* tetragonal LaSbO4 [I4_1/a, tetragonal]: r2SCAN+D3(BJ) wavenumber of the lowest-lying optical phonon at the Brillouin zone centre (negative if imaginary) 84.30 1/cm, mean high-frequency relative permittivity 4.042, mean long-wavelength refractive index 2.010, ne − no -0.020
* monoclinic Ga3InP3Sb [Pm, monoclinic]: GGA-PBEsol wavenumber of the lowest-lying optical phonon at the Brillouin zone centre (negative if imaginary) 42.47 1/cm